According to r2SCAN+rVV10, La:HfO2 in the antipolar Pbca phase, 6.25 cation% La, with compensating V_O on 1.56% of O sites (in-plane lattice fixed to the polar phase's (111) plane at -3% biaxial strain, most stable orientation of this phase, one Hf30La2O63 special quasirandom structure) has a mean La charge state from Bader partitioning, positive for electron loss of 2.11 e, a mean Hf charge state from Bader partitioning, positive for electron loss of 2.71 e and a mean O charge state from Bader partitioning, positive for electron loss of -1.36 e.
According to r2SCAN+rVV10, La:Hf0.25Zr0.75O2 in the antipolar Pbca phase, 12.5 cation% La, with compensating V_O on 3.12% of O sites (cell and ions relaxed to zero stress, single Zr21Hf7La4O62 SQS cell) has a mean La charge state from Bader partitioning, positive for electron loss of 2.15 e, a mean Zr charge state from Bader partitioning, positive for electron loss of 2.67 e, a mean Hf charge state from Bader partitioning, positive for electron loss of 2.72 e and a mean O charge state from Bader partitioning, positive for electron loss of -1.35 e.